Computed values

| formula | system | method | remark | gain of s electrons in the atom's sphere (relative to the same atom without the defect) |
|---|---|---|---|---|
| amorphous 5:1:6 indium-gallium-zinc oxide | In atom (with a share of the trapped electrons; neighbours O at 2.14, 2.15 and 2.20 Å; nearest metal Ga at 2.77 Å; 1.7 Å from the defect) at an O vacancy holding one H (charge -1; as H on metal; the missing O was bonded to 2 In and 1 Ga; nearest metals Ga at 1.6 Å, In at 1.7 Å, In at 2.4 Å, Zn at 3.3 Å and Zn at 3.7 Å) | DFT-r2SCAN | a learned potential made the glass; it may ionize in a larger cell; metals trap two of the electrons, and in HSE06 such forms are almost never as stable as charge +1 | 0.17 |
| amorphous In-Ga-Zn oxide (In:Ga:Zn = 5:1:3) | In atom (with a share of the trapped electrons; neighbours O at 2.08, 2.10, 2.13 and 2.30 Å; nearest metal In at 2.94 Å; 3.59 Å from the defect) at interstitial H (charge -1; as a hydroxyl; nearest metals Zn at 2.3 Å, Zn at 2.4 Å, In at 2.5 Å, Zn at 2.7 Å and Ga at 2.8 Å) | DFT-r2SCAN | a learned potential made the glass; the structure isn't a minimum in HSE06; it may ionize in a larger cell; metals trap two of the electrons, and in HSE06 such forms are almost never as stable as charge +1; includes a lasting rearrangement of the glass | 0.10 |
| In-Ga-O in the amorphous phase (In:Ga at. ratio 1:5) | Ga atom (with a share of the trapped electrons; neighbours O at 1.84, 1.90 and 1.94 Å; nearest metal Ga at 2.42 Å; 1.64 Å from the defect) at an O vacancy (charge 0; the missing O was bonded to 3 Ga; nearest metals Ga at 1.5 Å, Ga at 1.6 Å, Ga at 2.3 Å, In at 3.5 Å and Ga at 3.7 Å) | DFT-r2SCAN | a learned potential made the glass | 0.09 |
| Ga-Zn-O in the amorphous phase (Ga:Zn at. ratio 5:1) | Ga atom (with a share of the trapped electrons; neighbours O at 1.81, 1.98 and 2.02 Å; nearest metal Ga at 2.32 Å; 2.51 Å from the defect) at an O vacancy holding one H (charge -1; as H on metal; the missing O was bonded to 3 Ga; nearest metals Ga at 1.8 Å, Ga at 1.8 Å, Ga at 2.5 Å, Ga at 3.4 Å and Ga at 3.7 Å) | DFT-r2SCAN | a learned potential made the glass; metals trap two of the electrons | 0.11 |
| amorphous 10:1:1 indium-gallium-zinc oxide | In atom (with a share of the trapped electrons; neighbours O at 2.04, 2.17, 2.27, 2.39 and 2.56 Å; nearest metal Ga at 2.90 Å; 1.94 Å from the defect) at an O vacancy (charge 0; the missing O was bonded to 3 In and 1 Ga; nearest metals Ga at 1.7 Å, In at 1.9 Å, In at 2.4 Å, In at 2.9 Å and In at 3.5 Å) | DFT-r2SCAN | a learned potential made the glass | 0.06 |
| amorphous In-Zn oxide (In:Zn = 2:1) | In atom (with a share of the trapped electrons; neighbours O at 2.13, 2.15 and 2.24 Å; nearest metal Zn at 3.20 Å; 1.56 Å from the defect) at an O vacancy (charge 0; the missing O was bonded to 3 In; nearest metals In at 1.6 Å, In at 2.0 Å, In at 2.4 Å, Zn at 3.1 Å and In at 3.5 Å) | DFT-r2SCAN | a learned potential made the glass | 0.17 |
| Ga-Zn-O in the amorphous phase (Ga:Zn at. ratio 1:5) | Zn atom (with a share of the trapped electrons; neighbours O at 2.00, 2.05 and 2.12 Å; nearest metal Zn at 2.61 Å; 1.41 Å from the defect) at an O vacancy (charge 0; the missing O was bonded to 1 Ga and 3 Zn; nearest metals Zn at 1.4 Å, Zn at 1.8 Å, Zn at 1.9 Å, Ga at 3.0 Å and Zn at 3.4 Å) | DFT-r2SCAN | a learned potential made the glass; includes a lasting rearrangement of the glass | 0.05 |
| Ga-Zn-O in the amorphous phase (Ga:Zn at. ratio 1:2) | Zn atom (with a share of the trapped electrons; neighbours O at 1.96 and 1.96 Å; nearest metal Zn at 2.37 Å; 4.57 Å from the defect) at interstitial H (charge -1; as a hydroxyl; nearest metals Zn at 2.4 Å, Zn at 2.4 Å, Ga at 2.5 Å, Zn at 2.9 Å and Zn at 3.1 Å) | DFT-r2SCAN | a learned potential made the glass; metals trap two of the electrons, and in HSE06 such forms are almost never as stable as charge +1; includes a lasting rearrangement of the glass | 0.14 |
| In-Zn-O in the amorphous phase (In:Zn at. ratio 1:2) | In atom (with a share of the trapped electrons; neighbours O at 2.14, 2.15 and 2.20 Å; nearest metal Zn at 2.58 Å; 1.81 Å from the defect) at an O vacancy (charge 0; the missing O was bonded to 2 In and 2 Zn; nearest metals In at 1.8 Å, Zn at 1.8 Å, Zn at 2.5 Å, In at 2.7 Å and Zn at 3.1 Å) | DFT-r2SCAN | a learned potential made the glass | 0.18 |
| amorphous 1:3:6 indium-gallium-zinc oxide | Ga atom (with a share of the trapped electrons; neighbours O at 1.86, 1.90 and 1.98 Å; nearest metal Ga at 2.43 Å; 1.47 Å from the defect) at an O vacancy (charge 0; the missing O was bonded to 2 Ga and 1 Zn; nearest metals Ga at 1.5 Å, Ga at 1.6 Å, Zn at 2.4 Å, Ga at 3.3 Å and Zn at 3.5 Å) | DFT-r2SCAN | a learned potential made the glass | 0.11 |
| amorphous 3:1:2 indium-gallium-zinc oxide | In atom (with a share of the trapped electrons; neighbours O at 2.06, 2.15 and 2.16 Å; nearest metal In at 2.87 Å; 1.28 Å from the defect) at an O vacancy with one H 4.0 Å away (charge -1; as H on metal; the missing O was bonded to 2 In and 2 Zn; the metals nearest to the vacant site are In at 1.3 Å, In at 1.7 Å, In at 2.8 Å, Zn at 3.8 Å and Ga at 3.8 Å) | DFT-r2SCAN | a learned potential made the glass; metals trap two of the electrons, and in HSE06 such forms are almost never as stable as charge +1 | 0.15 |
| amorphous 2:1:2 indium-gallium-zinc oxide | In atom (with a share of the trapped electrons; neighbours O at 2.10, 2.14, 2.15 and 2.24 Å; nearest metal Zn at 2.85 Å; 4.5 Å from the defect) at interstitial H (charge -1; as a hydroxyl; nearest metals In at 2.6 Å, Zn at 2.6 Å, Zn at 2.6 Å, In at 2.7 Å and In at 2.8 Å) | DFT-r2SCAN | a learned potential made the glass; it may ionize in a larger cell; metals trap two of the electrons, and in HSE06 such forms are almost never as stable as charge +1 | 0.10 |
| amorphous Ga-Zn oxide (Ga:Zn = 2:1) | Zn atom (with a share of the trapped electrons; neighbours O at 1.91, 2.00 and 2.35 Å; nearest metal Zn at 2.31 Å; 2.58 Å from the defect) at interstitial H (charge -1; as a hydroxyl; nearest metals Ga at 2.5 Å, Zn at 2.5 Å, Zn at 2.5 Å, Zn at 2.6 Å and Ga at 2.7 Å) | DFT-r2SCAN | a learned potential made the glass; metals trap two of the electrons; includes a lasting rearrangement of the glass | 0.12 |
| amorphous 4:2:3 indium-gallium-zinc oxide | In atom (with a share of the trapped electrons; neighbours O at 2.10, 2.13, 2.16 and 2.24 Å; nearest metal In at 2.83 Å; 2.65 Å from the defect) at interstitial H (charge -1; as a hydroxyl; nearest metals Zn at 2.4 Å, In at 2.7 Å, In at 2.8 Å, In at 2.8 Å and Ga at 3.4 Å) | DFT-r2SCAN | a learned potential made the glass; it may ionize in a larger cell; metals trap two of the electrons, and in HSE06 such forms are almost never as stable as charge +1; includes a lasting rearrangement of the glass | 0.08 |
| amorphous 2:1:3 indium-gallium-zinc oxide | In atom (with a share of the trapped electrons; neighbours O at 2.16, 2.18, 2.23 and 2.39 Å; nearest metal Zn at 2.67 Å; 2.56 Å from the defect) at an O vacancy holding one H (charge -1; as H on metal; the missing O was bonded to 3 In; nearest metals In at 2.1 Å, In at 2.6 Å, In at 2.6 Å, Ga at 2.6 Å and Ga at 3.1 Å) | DFT-r2SCAN | a learned potential made the glass; the structure isn't a minimum in HSE06; it may ionize in a larger cell; metals trap two of the electrons, and in HSE06 such forms are almost never as stable as charge +1 | 0.15 |
| amorphous InGaZnO4 quenched at 3 K/ps | In atom (with a share of the trapped electrons; neighbours O at 2.17, 2.19, 2.23, 2.38 and 2.50 Å; nearest metal In at 2.86 Å; 1.93 Å from the defect) at an O vacancy holding one H (charge -1; as H on metal; the missing O was bonded to 2 In and 1 Zn; nearest metals In at 1.8 Å, In at 1.9 Å, Zn at 2.2 Å, Ga at 3.3 Å and Zn at 3.5 Å) | DFT-r2SCAN | a learned potential made the glass; it may ionize in a larger cell; metals trap two of the electrons, and in HSE06 such forms are almost never as stable as charge +1 | 0.10 |
| amorphous 1:1:2 indium-gallium-zinc oxide | Ga atom (with a share of the trapped electrons; neighbours O at 1.86, 1.87 and 1.95 Å; nearest metal In at 2.58 Å; 2.98 Å from the defect) at interstitial H (charge -1; as a hydroxyl; nearest metals Zn at 2.5 Å, Ga at 2.5 Å, Zn at 2.6 Å, Ga at 2.7 Å and Zn at 2.8 Å) | DFT-r2SCAN | a learned potential made the glass; metals trap two of the electrons, and in HSE06 such forms are almost never as stable as charge +1; includes a lasting rearrangement of the glass | 0.10 |
| amorphous 2:3:1 indium-gallium-zinc oxide | Ga atom (with a share of the trapped electrons; neighbours O at 1.91, 1.92 and 1.93 Å; nearest metal Ga at 2.47 Å; 2.02 Å from the defect) at an O vacancy (charge 0; the missing O was bonded to 2 Ga and 1 Zn; nearest metals Ga at 0.9 Å, Ga at 2.0 Å, Zn at 2.2 Å, Zn at 2.9 Å and Ga at 3.2 Å) | DFT-r2SCAN | a learned potential made the glass; includes a lasting rearrangement of the glass | 0.10 |